Computed values

* Ga$_{4}$AlAs$_{5}$ (gallium aluminum arsenide) [Cm, #8]: PBE hole mass (harmonic mean over directions) 0.076 m_e